DFT results

| Compound | Space group | System | Method | Result |
|---|---|---|---|---|
| HfCoAl2 | Cmcm | - | DFT-LDA | density of states within about 0.2 eV of the Fermi level 0.511 states/eV per atom |
| C | Fd-3m | (111) surface, H-capped slab of thickness 10.3 Å | optB88-vdW | ionization energy 3.92 eV |